According to a mean-field microkinetic model on optB88-vdW//rev-vdW-DF2 (worse than guessing on published processes), thermal ALD of Cu on Cu(111) from Cu(hfac)(vtms), then HI, then H2 (doses: 10 Pa for 2 s then 100 Pa for 10 s then 100 Pa for 10 s, with 5 s purges, hfac: hexafluoroacetylacetonate, vtms: vinyltrimethylsilane, SiC5H12) (remark: this model missed its lab check; a ligand's loss in the gas isn't simulated, so a lack of growth or a window may be false; the model has no sink for the precursor's carbon, so any that stays limits growth; self-limited growth, with solid C favoured) has a net growth per cycle of copper at a deposition temperature of 200 °C of 1.8 atoms/nm² and a net growth per cycle of copper at a deposition temperature of 300 °C of 3.7 atoms/nm².